Calculations on the (10-10) surface plane of Al3In2RhY3 (#189) (18.5 Å thick) with HSE (remark: doubtful) yield a near-Fermi-level density of states (DOS, window half-width ≈ 0.2 eV) of 0.487 states/eV per atom.
With GGA-PBEsol, we obtain for RhSc3 (#62) a near-Fermi-level density of states (DOS, window half-width ≈ 0.4 eV) of 1.047 states/eV per atom, a Hill-averaged shear modulus G_H of 24.83 GPa, a polycrystalline Young's modulus (Hill) of 67.36 GPa, a Poisson's ratio (Hill) of 0.356, a polycrystalline longitudinal elastic wave velocity v_l of 4.824 km s⁻¹ and an isotropic aggregate V_S of 2.278 km s⁻¹.